Calculated properties

Q: What does r²SCAN give for the bcc Ta(110) / L12 Al3Sc(111) junction (bottom-to-top order, 23:6 surface-cell match, maximum strain 1.9%, 9° twist between close-packed rows of successive crystals) (remark: an idealized interface)?
A: The areal Bader charge density of the bottom Ta is -1.0 e/nm² and the net Bader charge per unit area of the upper Al₃Sc is 1.0 e/nm².

Task: estimate the r²SCAN result for the Ta(110)–Ir(111) contact (bcc Ta, fcc Ir) (bottom-to-top order, 5:6 surface-cell match, maximum strain 0.6%, 19° twist between close-packed rows of successive crystals) (remark: an idealized interface).
Answer: areal Bader charge density of the bottom Ta 6.7 e/nm² and net charge per unit area of the top Ir from Bader analysis -6.7 e/nm²